{"compound": "La2Ru2Zn", "space_group": "C2/m", "method": "r²SCAN+SOC", "DOS within ~0.4 eV of EF [states/eV per atom]": 0.677}